Q: What does optB88-vdW give for SnPtSeS2 in C2/m, no. 12 (under biaxial strain of -1.5% in the (010) plane)?
A: The average volume per atom is 24.9 A^3/atom.

Task: estimate the mBEEF result for GaBN2 in P-4m2, no. 115.
Answer: average volume per atom 8.4 A^3/atom

Q: What does PBEsol give for In2PtSc3 in P4/mmm, no. 123?
A: The average volume per atom is 20.2 A^3/atom.

Q: What does PBEsol give for ZrTi5Zn2In4 in I4mm?
A: The average volume per atom is 17.7 A^3/atom.

Task: estimate the LDA result for Cd2SeTe in I-42d, no. 122.
Answer: average volume per atom 30.4 A^3/atom

Task: estimate the r²SCAN result for MoTiN in P4/nmm, no. 129.
Answer: average volume per atom 11.8 A^3/atom

Q: What does SCAN+rVV10 give for AgAuBaGe2 in I-4m2, no. 119?
A: The average volume per atom is 22.1 A^3/atom.

Task: estimate the LDA result for Tl2Ga2S3Te in P3m1 (at 0.5 GPa).
Answer: average volume per atom 25.0 A^3/atom